First-principles data

One impact of a neutral 50 eV Ar atom on Si(100)-(2×1) with H-saturated dimers (1 H on each dimer Si) (incident 55° off normal, on a line 1.74 Å from H 1.4 Å above the top and 0.54 Å from H 1.4 Å above the top, slab at 0 K, depth measured down from the highest host atom, negative above it) was studied in r2SCAN molecular dynamics (remark: one trajectory, not a mean), where its slab kinetic energy at 175.2 fs equals 11.07 eV, its slab kinetic energy at 215.3 fs equals 11.53 eV and its slab kinetic energy at 296.2 fs equals 11.27 eV. Within r2SCAN molecular dynamics, one impact of a neutral 25 eV Ar atom on α-quartz SiO₂(0001) with 9.7 geminal silanols per nm², F-substituted at 9.7 OH sites per nm² (normal incidence, aimed 0.1 Å from the highest Si atom, on a line passing 0.91 Å from an F 1.3 Å above the top and 0.10 Å from an Si at the top, slab at 0 K, depths below the host's highest atom, negative above it) (remark: the total energy wasn't well conserved; one trajectory, not a mean) is found to have a slab kinetic energy at 63.9 fs of 8.55 eV, a slab kinetic energy at 127.5 fs of 9.89 eV, a slab kinetic energy at 210.1 fs of 8.34 eV, a slab kinetic energy at 251.5 fs of 8.52 eV, a slab kinetic energy at 334.7 fs of 6.31 eV and a slab kinetic energy at 376.5 fs of 5.91 eV. One impact of a neutral 25 eV Ar atom on hydroxylated monoclinic HfO₂(1̄11) with 2.3 terminal OH and 2.3 bridging OH per nm² (incident along the normal, aimed at a point 0.1 Å from the highest Hf atom, on a line that passes 1.78 Å from O 0.7 Å below the top and 0.10 Å from Hf 1.7 Å below the top, slab at 0 K, depths below the host's highest atom, negative above it) was studied in r2SCAN molecular dynamics (remark: the total energy wasn't well conserved; one trajectory, not a mean), where its slab kinetic energy at 1.2 fs equals 0.00 eV, its slab kinetic energy at 7.1 fs equals 0.00 eV, its slab kinetic energy at 13 fs equals 0.00 eV, its slab kinetic energy at 18.9 fs equals 0.06 eV, its slab kinetic energy at 26.2 fs equals 0.81 eV and its slab kinetic energy at 30.2 fs equals 3.58 eV. Within r2SCAN molecular dynamics, one impact of a neutral 25 eV Ar atom on adsorbate-free Ru(0001) (θ_i = 0° from the normal, aim point 0.1 Å off the topmost Ru, impact parameter b = 0.10 Å (top Ru) and 1.48 Å (Ru, 2.0 Å deep), T_slab = 0 K, depth = 0 at the topmost host atom, positive downward) (remark: one trajectory, not a mean) is found to have a slab kinetic energy at 583.9 fs of 4.28 eV.